Computed values

Q: What does r2SCAN+rVV10 give for imidazole adsorbed on hydroxylated monoclinic HfO2(-111), with 2.3 terminal OH and 2.3 bridging OH per nm² (coverage 0.76 × 10¹⁴ cm⁻², molecular state)?
A: The sum of the net atomic Bader charges over the adsorbate is 0.10 e and the adsorbate-induced shift of the vacuum level is -1.18 eV.